crystal, symmetry, case, theory, magnetic moment of Ru [μB]
silver (Ag), "Fm3̄m, no. 225", Ru_Ag, RPBE on r2SCAN geometries, 1.35